| Formula | Space group | Case | Functional | Vacuum work function [eV] |
|---|---|---|---|---|
| VSb$_{3}$Se$_{8}$ | R$\bar{3}$m | 2D form, 2 layers thick | DFT-LDA | 5.54 |
| Pt2Cu | I4/mmm | (001) surface, 5.6 Å film | HSE12 | 5.98 |
| Ta$_{3}$Ag$_{2}$ | - | film, in (110) orientation,, ~7 Å thick, outermost Ag replaced by Cd | GGA-PBEsol | 4.63 |
| Sc$_{3}$InN$_{4}$ | Pmmn | (100) surface, 8.0 Å thin film | TASK | 3.21 |
| YScCu | I4mm | (110) surface, 9.4 Å thin film | GGA-PBEsol | 3.11 |
| CuNb$_{2}$O$_{6}$ | - | film, in (100) orientation,, ca. 11 Å thick, in the ordered crystal's own setting, outermost O sites occupied by Se | r²SCAN | 5.69 |
| WIr8 | I4/mmm | (001) surface, 3.8 Å film | DFT-LDA | 5.24 |
| Ti3V2N4 | C2/m | (110) surface, 11.1 Å film | HSE12s | 3.94 |